Simulation summary

Crystal & Space group & Method & Remark & E$_{onset}$ (direct absorption, α = 1/μm) [eV] & Theoretical absorption edge offset above E$_{g}$ [eV] & E$_{onset}$ (direct absorption, α = 10/μm) [eV] & Absorption coefficient at 589 nm from direct transitions [per μm] & Ideal solar cell efficiency η (thickness L = 0.5 μm, direct absorption) [%] \\
\hline
MgN2Cl2 & C2/m & r2SCAN+rVV10 shifted to the HSE06 gap & - & 7.33 & 0.03 & 7.55 & 0.00 & 0.0 \\
LaYO3 & C2 & r2SCAN shifted to the HSE06 gap & - & 5.13 & 0.29 & 5.95 & 0.00 & 0.0 \\
Ca2EuI6 & C2/m & r2SCAN+rVV10 shifted to the HSE06 gap & - & 3.17 & 0.06 & 6.68 & 0.00 & 2.9 \\
Ba$_{3}$O$_{5}$Si & I4/mcm & r2SCAN shifted to the HSE06 gap & - & 5.56 & 0.55 & 6.50 & 0.00 & 0.0 \\
Na3Tm3ZrS8 & R-3m & r2SCAN shifted to the HSE06 gap & 4f levels left out & 2.91 & 0.15 & 3.51 & 0.00 & 5.6 \\
F$_{2}$OSn$_{2}$ & C2/m & r2SCAN+rVV10 shifted to the HSE06 gap & - & 3.28 & 0.15 & 3.81 & 0.00 & 2.3 \\
C$_{12}$H$_{14}$N$_{4}$ & P-1 & r2SCAN+rVV10 shifted to the HSE06 gap & - & 3.36 & 0.16 & 3.68 & 0.00 & 1.8 \\
CaF$_{9}$Fr$_{3}$Mn$_{2}$ & P-3m1 & r2SCAN+U shifted to the HSE06 gap & - & 6.91 & 0.97 & 7.74 & 0.00 & 0.0 \\
C$_{13}$H$_{11}$BrO$_{2}$S & P-1 & r2SCAN+rVV10 shifted to the HSE06 gap & - & 4.08 & 0.03 & 4.43 & 0.00 & 0.0 \\
La$_{2}$O$_{5}$Pd$_{2}$ & P4$_{2}$/m & r2SCAN shifted to the HSE06 gap & - & 3.17 & 0.30 & 3.38 & 0.00 & 3.2 \\
BaNi$_{2}$O$_{15}$Sc$_{8}$ & Cmc2$_{1}$ & r2SCAN+U shifted to the HSE06 gap & - & 5.35 & 0.03 & 5.90 & 0.00 & 0.0 \\
O$_{8}$P$_{2}$PuRb$_{2}$ & P-3 & r2SCAN shifted to the HSE06 gap & - & 3.61 & 0.32 & 4.29 & 0.00 & 0.8 \\
CaN$_{6}$ & Fddd & r2SCAN shifted to the HSE06 gap & - & 5.31 & 0.54 & 5.41 & 0.00 & 0.0 \\
Li2B6O9F2 & Cc & r2SCAN shifted to the HSE06 gap & - & 8.68 & 0.57 & 8.86 & 0.00 & 0.0 \\
RbScP2S7 & C2 & r2SCAN+rVV10 shifted to the HSE06 gap & - & 3.42 & 0.29 & 3.86 & 0.00 & 2.0 \\
Mg$_{30}$MnO$_{32}$V & P4/mmm & r2SCAN+U shifted to the HSE06 gap & - & 4.20 & 0.97 & 6.72 & 0.00 & 0.0 \\
C4H5NO3 & P212121 & r2SCAN+rVV10 shifted to the HSE06 gap & - & 5.83 & 0.00 & 5.84 & 0.00 & 0.0 \\
Fe$_{2}$KO$_{8}$Rb$_{3}$ & P-3m1 & r2SCAN+U shifted to the HSE06 gap & - & 3.59 & 0.00 & 3.75 & 0.00 & 0.9 \\
BaO$_{8}$TeV$_{2}$ & P2$_{1}$/c & r2SCAN shifted to the HSE06 gap & - & 4.04 & 0.16 & 4.24 & 0.00 & 0.0 \\
MgS$_{3}$Zn$_{2}$ & Cmc2$_{1}$ & r2SCAN shifted to the HSE06 gap & - & 3.86 & 0.03 & 4.99 & 0.00 & 0.1 \\
C$_{9}$H$_{9}$CrNO$_{7}$ & Cc & r2SCAN+rVV10 shifted to the HSE06 gap & - & 3.81 & 0.02 & 3.86 & 0.00 & 0.2 \\
Br$_{7}$Ce$_{2}$Rb & Cmmm & r2SCAN+U shifted to the HSE06 gap & - & 4.98 & 0.75 & 5.87 & 0.00 & 0.0 \\
Cl$_{8}$Rb$_{2}$Zr & C2/m & r2SCAN+rVV10 shifted to the HSE06 gap & - & 4.35 & 0.19 & 4.51 & 0.00 & 0.0 \\
GeNb$_{2}$O$_{6}$ & R3m & r2SCAN shifted to the HSE06 gap & - & 2.99 & 0.01 & 4.47 & 0.00 & 3.3 \\
AgF$_{12}$Ga$_{3}$K$_{2}$ & R-3m & r2SCAN shifted to the HSE06 gap & - & 7.09 & 2.11 & 8.35 & 0.00 & 0.0 \\
C9H7BrO2 & P1 & r2SCAN+rVV10 shifted to the HSE06 gap & - & 3.75 & 0.13 & 3.89 & 0.00 & 0.4 \\
As$_{2}$BaO$_{8}$V & P2$_{1}$/c & r2SCAN+U shifted to the HSE06 gap & - & 4.18 & 0.03 & 6.21 & 0.00 & 0.0 \\
Al$_{2}$Cl$_{2}$SeTe & Cm & r2SCAN+rVV10 shifted to the HSE06 gap & - & 3.35 & 0.06 & 4.76 & 0.00 & 1.9 \\
Cs$_{3}$KO$_{6}$Po$_{2}$ & P-3m1 & r2SCAN+rVV10 shifted to the HSE06 gap & - & 4.49 & 0.18 & 4.59 & 0.00 & 0.0 \\
BaY4Si5O17 & P21/m & r2SCAN shifted to the HSE06 gap & - & 7.23 & 0.58 & 7.74 & 0.00 & 0.0 \\
Ca$_{3}$Cl$_{8}$Ga$_{2}$ & C2/m & r2SCAN+rVV10 shifted to the HSE06 gap & - & 5.07 & 0.09 & 5.30 & 0.00 & 0.0 \\
rhombohedral FrRuF6 & R-3m & r2SCAN shifted to the HSE06 gap & - & 3.93 & 0.01 & 5.68 & 0.00 & 0.1 \\